Computed values

[DFT-PBEsol] RbScTe2 in P63/mmc, -0.8% biaxial strain in the (0001) plane: lowest zone-center optical phonon frequency (negative if imaginary) = 32.28 1/cm
[MACE-MPA-0 (machine-learned potential)] Sr4CdHgP2As2 in Pm: lowest zone-center optical phonon frequency (negative if imaginary) = 29.95 1/cm
[DFT-PBEsol] orthorhombic In2AgIr in Pmmm: formation enthalpy = 0.01 eV atom⁻¹
[DFT-PBEsol] CdZnSn2As4 in I-4, at 4.5 GPa: lowest zone-center optical phonon frequency (negative if imaginary) = 36.43 1/cm
[GLLB-SC] rhombohedral BiAlZn2O6 in R3: calculated Eg = 2.43 eV
[SOGGA] tetragonal AlCuTa2 in I4/mmm (remark: doubtful): ħω_p,c = 3.023 eV
[DFT-PBEsol] Sr2PdCu in R3m, -3% biaxial strain in the (11-20) plane (remark: without LO-TO splitting): highest phonon wavenumber at q = 0 (without LO–TO splitting) = 210 1/cm
[DFT-r2SCAN] tetragonal Cu2SrSiS4 in I-42m, +3.6% (001) biaxial strain, out-of-plane dimension fixed: energy difference ΔE with respect to the unstrained lattice = 26.24 meV per atom, average in-plane stress (tensile positive) = 5.382 GPa